Computed values

Cr5Te2Se6 in C2/m / DFT-r2SCAN / average Bader volume per Cr atom: 11.1 Å^3 / average Bader volume per Te atom: 33.1 Å^3 / average Bader volume per Se atom: 26.3 Å^3